Computed values

r2SCAN+rVV10 predicts that Cs4HgP2S8 (space group P-1, triclinic) has a cell volume per atom of 30.5 A^3/atom.
r2SCAN+U gives Mg3Cr2Si3O12 (space group Ia-3d, cubic) a shear modulus of 68.7 GPa, a Young's modulus of elasticity of 181 GPa, a Poisson's ratio ν of 0.32, a ρ_calc of 3.85 g/cm³, an inverse volume compressibility of 164 GPa and a universal anisotropy index (5G_V/GR + KV/KR − 6) of 0.18. Experiment gives it a density of 3.852 g/cm³ (knorringite, 298 K).